Computed values

Calculations on Hf(N(CH3)2)4(NH) adsorbed on Hf/N-terminated HfN(100) with optB88-vdW//rev-vdW-DF2 (remark: the same calculation in rev-vdW-DF2 missed its lab check; the program warned about an electronic state) yield a formation energy (against Hf(s), CH4(g), NH3(g) and H2(g)) of -0.22 eV.

Calculations on SiHCl2 adsorbed on Co/Si-terminated CoSi(100) precovered with 8.5 Cl per nm² (1.17 nm² cell) with rev-vdW-DF2 (remark: this method missed its lab check on clean surfaces; the surface itself rearranges; the layer rearranges into a higher form than its reference, and a lower one may exist) yield a formation energy (against HCl(g), SiH4(g) and H2(g)) of -0.77 eV and a change in adsorption energy from the clean surface (positive if weaker) of 2.35 eV.